{"compound": "Ti₂Nb₂Ru", "space_group": "R3̄m", "method": "MS0", "remark": "doubtful: the cell and its end members may not have kept one structure", "Ti₄Ru–Nb₄Ru mixing energy (R3̄m endmembers as reference) [meV atom⁻¹]": 61.18}